[r2SCAN] Cu2CdSnTe4 (space group I-42m), Si incorporated on the Cd sublattice, 1 of 4 replaced: theoretical electronic gap between occupied and empty levels = 0.000 eV
[MS1] ordered Sn0.25Si0.25Ge0.5 (space group P3m1), Bi incorporated on the Sn sublattice (site 1 of 4), 1 of 12 replaced: theoretical electronic gap between occupied and empty levels = 0.000 eV
[r2SCAN+D3(BJ)] SrRu2O6 (space group P-31m), Se incorporated on the O sublattice, 1 of 18 replaced: theoretical electronic gap between occupied and empty levels = 0.000 eV
[LDA] In5GaSb6 (space group Cm), As incorporated on the Sb sublattice (site 4 of 6), 1 of 18 replaced: theoretical electronic gap between occupied and empty levels = 0.000 eV
[LDA] Cu3N (space group Pm-3m): theoretical electronic gap between occupied and empty levels = 0.124 eV
[LDA] Pt3S4Te2 (space group C2/m), Bi incorporated on the Te sublattice, 1 of 6 replaced: theoretical electronic gap between occupied and empty levels = 0.000 eV
[HSE06] SnGe4SiN8 (space group F-43m), neutral antisite Ge on the N sublattice (next to 3 Ge and 1 Si), supercell size: 28 atoms: theoretical electronic gap between occupied and empty levels = 0.000 eV
[HSE03] chalcopyrite CdSnAs2, Mo incorporated on the Cd sublattice, 1 of 8 replaced: theoretical electronic gap between occupied and empty levels = 0.033 eV
[HSEsol] ordered Mg0.75Zn0.25O (space group R3m), Ag incorporated on the Mg sublattice (site 2 of 6), with 16.7% silver: theoretical electronic gap between occupied and empty levels = 1.711 eV, total spin moment per cell = 1 Bohr magnetons, largest local spin magnetic moment μ_spin = 0.409 Bohr magnetons
[PBEsol] Ba3Mg2Cu2Sb4 (space group P-3m1), Sr incorporated on the Ba sublattice (12-fold site), 1 of 12 replaced: theoretical electronic gap between occupied and empty levels = 0.118 eV
[r2SCAN] Ti2Fe2Rh2GaAl (space group P-4m2), neutral Ti vacancy (site 2 of 2), supercell size: 32 atoms (remark: doubtful: the moment doesn't fit the electron count, so bands are partly filled on this k-mesh): theoretical electronic gap between occupied and empty levels = 0.000 eV
[MS1] Ga4Al3As7 (space group Imm2), neutral interstitial Al, supercell size: 28 atoms: theoretical electronic gap between occupied and empty levels = 0.000 eV
[r2SCAN+D3(BJ)] ZrTiSnSe6 (space group P3m1), Ga incorporated on the Sn sublattice, 1 of 4 replaced: theoretical electronic gap between occupied and empty levels = 0.000 eV
[PBEsol] Ga8PAs4Sb3 (space group Cm), neutral As vacancy (site 4 of 4), 32-atom cell: theoretical electronic gap between occupied and empty levels = 0.000 eV
[DD-r2SCANH] beta′-MoO3 (space group P21/c), P substituting for Mo (4-fold site), 1 in 8: theoretical electronic gap between occupied and empty levels = 2.474 eV, total spin moment per cell = 1 Bohr magnetons, largest local spin magnetic moment μ_spin = 0.595 Bohr magnetons
[DD-RSH-CAM] Pb8S5SeTe2 (space group P2/m), neutral S vacancy (site 3 of 3), 32-atom cell (remark: doubtful): theoretical electronic gap between occupied and empty levels = 0.000 eV
[r2SCAN0] Ga5AlAs3Sb3 (space group Pm), Fe substituting for Ga (site 3 of 5), 1 in 10: theoretical electronic gap between occupied and empty levels = 0.000 eV
[BLYP] In4Ga2P3As3 (space group Pm), neutral antisite Ga on the In sublattice (site 1 of 4), supercell size: 24 atoms: theoretical electronic gap between occupied and empty levels = 0.086 eV
[DD-r2SCANH] PdSe2O5 (space group C2/c), Sb incorporated on the Se sublattice, 1 of 8 replaced: theoretical electronic gap between occupied and empty levels = 1.692 eV, total spin moment per cell = 1 Bohr magnetons, largest local spin magnetic moment μ_spin = 0.412 Bohr magnetons
[r2SCAN+D3(BJ)-ATM] Ag2HgSnTe4 (space group I-42m), Cd incorporated on the Hg sublattice, 1 of 4 replaced: theoretical electronic gap between occupied and empty levels = 0.000 eV
[HSE06] Pb4Sn2S3Se3 (space group P1), Bi substituting for Sn (next to 2 S and 4 Se), 1 in 4: theoretical electronic gap between occupied and empty levels = 0.000 eV
[r2SCAN+D3(BJ)-ATM] In8P4As3Sb (space group P3m1), neutral antisite In on the As sublattice (site 1 of 3), supercell size: 48 atoms: theoretical electronic gap between occupied and empty levels = 0.000 eV
[HSE12s] CuSiO3 (space group Pmma) (remark: not the ground state): theoretical electronic gap between occupied and empty levels = 5.323 eV, largest local spin magnetic moment μ_spin = 0.805 Bohr magnetons
[PBEsol] ZnO (space group R3m), N substituting for O (site 3 of 4), 25% N: theoretical electronic gap between occupied and empty levels = 0.000 eV